VNi₅ [P6̄2m]; DFT-r2SCAN; E_f: -0.10 eV atom⁻¹